First-principles data

Al2CS (space group R3m), neutral Al vacancy (4-fold site), under -2% of biaxial strain in the (0001) plane (on the ordered crystal's own axes), 28-atom cell, from the pure elements / PBEsol (remark: doubtful: it includes the strain energy of another functional's geometry) / formation energy 4.12 eV
AlTaO4 (aluminum tantalate) (space group Pbcn, #60), (010)-oriented surface, 5.6 Å film / r2SCAN / surface energy γ 0.99 J m⁻²
GaAlP2 (space group P-4m2), (100) surface, 13.6 Å film / HSE06@PBE / conduction band minimum below the vacuum level 4.19 eV
InGaSe2 (space group R3m), sheet, 3 layers / PBE+D3(BJ) / energy of cleavage 0.31 J m⁻²